First-principles data

1. BeCN2 (110) surface in Cmc21: r²SCAN+rVV10 surface energy 0.6 J/m2
2. ZrFe2GaSi in I4mm: a learned potential, on a structure that the potential relaxed and DFT didn't volume by a learned potential, on a structure that it relaxed and DFT didn't 14.69 Å³ per atom, formation energy by a learned potential, on a structure that it relaxed and DFT didn't -0.406 eV per atom, energy above rivals by a learned potential, on a structure that it relaxed and DFT didn't 111 meV per atom
3. Li2Zn in I4/mmm: DFT (PBE) volume 16 Å³/atom
4. ScInS2 in P63/mmc: DFT (r2SCAN) energy of formation -1.5 eV/atom